| Formula | Symmetry | Theory | Result |
|---|---|---|---|
| orthorhombic Zr6ZnC4 | Cmcm, orthorhombic | r²SCAN | absorptive part of the interband relative permittivity at 3 eV 12; absorptive part of the interband relative permittivity at 5 eV 8.9 |
| tetragonal Sr2CaAu4Ga3 | P-4m2, tetragonal | r²SCAN | absorptive part of the interband relative permittivity at 3 eV 6.8; absorptive part of the interband relative permittivity at 5 eV 5.1 |
| rhombohedral Sc4RuPd2Sn | R-3m, rhombohedral | r²SCAN | absorptive part of the interband relative permittivity at 3 eV 8.9; absorptive part of the interband relative permittivity at 5 eV 13 |
| orthorhombic Sc2Ru3Si5 | Ibam, orthorhombic | r²SCAN | absorptive part of the interband relative permittivity at 3 eV 16; absorptive part of the interband relative permittivity at 5 eV 11 |
| Ca2AgZn | Amm2 | r²SCAN | absorptive part of the interband relative permittivity at 3 eV 3.3; absorptive part of the interband relative permittivity at 5 eV 2.5 |
| Sr2GaSi3 | Fmmm | r²SCAN | absorptive part of the interband relative permittivity at 0.5 eV 28; absorptive part of the interband relative permittivity at 0.75 eV 30; absorptive part of the interband relative permittivity at 1 eV 35; absorptive part of the interband relative permittivity at 1.25 eV 14; absorptive part of the interband relative permittivity at 1.5 eV 7.3; absorptive part of the interband relative permittivity at 2 eV 3.9 |
| monoclinic Ta4RhPt3 | C2/m, monoclinic | r²SCAN | absorptive part of the interband relative permittivity at 3 eV 15; absorptive part of the interband relative permittivity at 5 eV 11 |
| orthorhombic Mg5Pd6In | Immm, orthorhombic | r²SCAN | absorptive part of the interband relative permittivity at 3 eV 5.9; absorptive part of the interband relative permittivity at 5 eV 4.6 |
| tetragonal Ti4VAu3 | P4/mmm, tetragonal | r²SCAN | absorptive part of the interband relative permittivity at 0.5 eV 72; absorptive part of the interband relative permittivity at 0.75 eV 51; absorptive part of the interband relative permittivity at 1 eV 42; absorptive part of the interband relative permittivity at 1.25 eV 28; absorptive part of the interband relative permittivity at 1.5 eV 22; absorptive part of the interband relative permittivity at 2 eV 18 |
| Pd7SnP2Te2 | I4/mmm | r²SCAN | absorptive part of the interband relative permittivity at 3 eV 8.4; absorptive part of the interband relative permittivity at 5 eV 5.0 |
| Sc3Ru2Si3 | Cmcm | r²SCAN | absorptive part of the interband relative permittivity at 0.5 eV 25; absorptive part of the interband relative permittivity at 0.75 eV 33; absorptive part of the interband relative permittivity at 1 eV 35; absorptive part of the interband relative permittivity at 1.25 eV 29; absorptive part of the interband relative permittivity at 1.5 eV 22; absorptive part of the interband relative permittivity at 2 eV 14 |
| tetragonal La2Ir3AlSi4 | P-4m2, tetragonal | r²SCAN | absorptive part of the interband relative permittivity at 3 eV 11; absorptive part of the interband relative permittivity at 5 eV 11 |